Calculated properties

| Crystal | Space group | System | Theory | Remark | ⁹¹Zr nuclear quadrupole coupling constant (NQCC) [MHz] | net spin within the atom's Voronoi cell [electrons] |
|---|---|---|---|---|---|---|
| monoclinic ZrO2 | P2_1/c | complex formed by zirconium-site germanium and zirconium-site gallium (GeZr–GaZr), charge 0, spin 1/2, about C1 symmetry, nucleus: Zr with 7 O at 2.04 to 2.37 Å, 4.83 Å from the atom with the most spin | DD-PBE0 on HSE06 geometries | a lower, rearranged state exists | -34.0 | 0.000 |